Computed values

Cs2I5In2K [No. 12] by PET-MAD-S 1.6 (machine-learned potential) → bulk modulus 10 GPa
MgSn2Y [No. 123] by HSE → bulk modulus 60 GPa